Computed values

NiAu2(001) surface (#12), film thickness 20.1 Å by DFT (r2SCAN) => net magnetization 0.20 Bohr magnetons per atom